First-principles data

We ran PET-MAD-S 1.6 (machine-learned potential) on Y2Sc2BiS3 (space group Cmmm) and found that its G_H is 48.34 GPa, its modulus of elasticity (Hill average) is 122.0 GPa, its Poisson's ratio ν_H in the Hill approximation is 0.261, its polycrystalline longitudinal sound velocity is 5.232 km s⁻¹, its aggregate shear-wave velocity V_S is 2.974 km s⁻¹ and its θ_D from elastic constants is 352.6 K.
When CoCuO4 (space group Cmmm) (on the lattice of IrCuO4) is calculated with DFT (PBEsol) (remark: doubtful), the G_H is 36.21 GPa, the modulus of elasticity (Hill average) is 90.87 GPa, the Poisson's ratio ν_H in the Hill approximation is 0.255, the polycrystalline longitudinal sound velocity is 4.674 km s⁻¹, the aggregate shear-wave velocity V_S is 2.681 km s⁻¹ and the θ_D from elastic constants is 408.2 K.
We ran PET-OMat-S (machine-learned potential) on MgTiTe2 (space group P63/mmc) and found that its G_H is 32.08 GPa, its modulus of elasticity (Hill average) is 81.38 GPa, its single-crystal elastic constant C11 is 91.34 GPa, its single-crystal elastic constant C12 is 31.00 GPa, its single-crystal elastic constant C13 is 45.47 GPa and its single-crystal elastic constant C33 is 106.5 GPa.
We ran DFT (PBEsol) on CdAl2Te4 (space group P-42m, tetragonal) (in the ZnAl2Te4 lattice) and found that its G_H is 18.08 GPa, its modulus of elasticity (Hill average) is 47.79 GPa, its single-crystal elastic constant C11 is 62.69 GPa, its single-crystal elastic constant C12 is 44.46 GPa and its single-crystal elastic constant C13 is 34.14 GPa.
We ran PET-OMat-S (machine-learned potential) on Lu3ZrAs4 (space group Cmmm, orthorhombic) and found that its G_H is 56.62 GPa, its modulus of elasticity (Hill average) is 140.1 GPa, its Poisson's ratio ν_H in the Hill approximation is 0.237, its polycrystalline longitudinal sound velocity is 4.388 km s⁻¹, its aggregate shear-wave velocity V_S is 2.577 km s⁻¹ and its θ_D from elastic constants is 302.2 K.
When SrRh6Sn3As (space group P-6m2, hexagonal) is calculated with PET-OMAD-S (machine-learned potential), the G_H is 64.74 GPa, the modulus of elasticity (Hill average) is 170.1 GPa, the single-crystal elastic constant C11 is 230.9 GPa, the single-crystal elastic constant C12 is 115.0 GPa, the single-crystal elastic constant C13 is 116.0 GPa and the single-crystal elastic constant C33 is 214.7 GPa.
When B2AsSb (space group R3m, rhombohedral) is calculated with SG4, the G_H is 99.94 GPa, the modulus of elasticity (Hill average) is 235.8 GPa, the single-crystal elastic constant C11 is 264.1 GPa, the single-crystal elastic constant C12 is 55.12 GPa and the single-crystal elastic constant C13 is 43.49 GPa.
We ran PET-OMat-S (machine-learned potential) on MnFe14Si (space group Cmmm) and found that its G_H is 83.13 GPa, its modulus of elasticity (Hill average) is 210.2 GPa, its Poisson's ratio ν_H in the Hill approximation is 0.264, its polycrystalline longitudinal sound velocity is 5.710 km s⁻¹, its aggregate shear-wave velocity V_S is 3.233 km s⁻¹ and its θ_D from elastic constants is 477.2 K.
We ran PET-MAD-S 1.6 (machine-learned potential) on Ga3Al4As6Sb (space group Imm2) and found that its G_H is 38.37 GPa, its modulus of elasticity (Hill average) is 95.97 GPa, its Poisson's ratio ν_H in the Hill approximation is 0.251, its empirical-model Hv is 5.794 GPa, its polycrystalline longitudinal sound velocity is 5.095 km s⁻¹ and its aggregate shear-wave velocity V_S is 2.939 km s⁻¹.
We ran MACE-MPA-0 (machine-learned potential) on Co5Si (space group Cmmm) and found that its G_H is 92.75 GPa, its modulus of elasticity (Hill average) is 242.6 GPa, its Poisson's ratio ν_H in the Hill approximation is 0.308, its polycrystalline longitudinal sound velocity is 6.335 km s⁻¹, its aggregate shear-wave velocity V_S is 3.337 km s⁻¹ and its θ_D from elastic constants is 503.7 K.
We ran MACE-MPA-0 (machine-learned potential) on Ta3Pd2PtIn3 (space group P-62m, hexagonal) and found that its G_H is 43.54 GPa, its modulus of elasticity (Hill average) is 119.7 GPa, its single-crystal elastic constant C11 is 249.7 GPa, its single-crystal elastic constant C12 is 141.9 GPa, its single-crystal elastic constant C13 is 139.1 GPa and its single-crystal elastic constant C33 is 154.2 GPa.
We ran PET-OMat-S (machine-learned potential) on Hf3Rh (space group Cmcm, orthorhombic) and found that its G_H is 35.71 GPa, its modulus of elasticity (Hill average) is 97.73 GPa, its Poisson's ratio ν_H in the Hill approximation is 0.368, its polycrystalline longitudinal sound velocity is 3.587 km s⁻¹, its aggregate shear-wave velocity V_S is 1.637 km s⁻¹ and its θ_D from elastic constants is 202.8 K.
We ran SevenNet-l3i5 (machine-learned potential) on CsMg2Zn2As3 (space group Pmmm, orthorhombic) and found that its G_H is 13.57 GPa, its modulus of elasticity (Hill average) is 35.13 GPa, its Poisson's ratio ν_H in the Hill approximation is 0.295, its polycrystalline longitudinal sound velocity is 3.292 km s⁻¹, its aggregate shear-wave velocity V_S is 1.776 km s⁻¹ and its θ_D from elastic constants is 199.4 K.
We ran PET-OMat-S (machine-learned potential) on stannite Cu2MnGeSe4 and found that its G_H is 22.28 GPa, its modulus of elasticity (Hill average) is 59.25 GPa, its single-crystal elastic constant C11 is 77.09 GPa, its single-crystal elastic constant C12 is 52.29 GPa, its single-crystal elastic constant C13 is 46.81 GPa and its single-crystal elastic constant C33 is 75.58 GPa.
We ran MACE-MPA-0 (machine-learned potential) on MgNi8 (space group I4/mmm, tetragonal) and found that its G_H is 74.39 GPa, its modulus of elasticity (Hill average) is 193.3 GPa, its single-crystal elastic constant C11 is 279.7 GPa, its single-crystal elastic constant C12 is 66.32 GPa, its single-crystal elastic constant C13 is 130.9 GPa and its single-crystal elastic constant C33 is 227.2 GPa.
When Cs2LuScTe4 (space group R-3m) is calculated with SevenNet-0 (machine-learned potential), the G_H is 10.72 GPa, the modulus of elasticity (Hill average) is 27.80 GPa, the single-crystal elastic constant C11 is 41.89 GPa, the single-crystal elastic constant C12 is 15.12 GPa, the single-crystal elastic constant C13 is 14.63 GPa and the single-crystal elastic constant C33 is 33.87 GPa.